Calculated properties

At the ωB97M-V//ωB97X-D3(BJ) level, the gas-phase dissociation SnMe3(OSiH3)⁺ → SnMe3 + SiH3O⁺ (rearranged) (remark: not checked against measurements) shows a dissociation energy at 0 K of 1.54 eV.

At the ωB97M-V//ωB97X-D3(BJ) level, the gas-phase dissociation SiMe3(CH2Ph)⁺ → SiMe2(CH2Ph)⁺ (rearranged) + CH3 (remark: not checked against measurements) shows a dissociation energy at 0 K of 1.75 eV.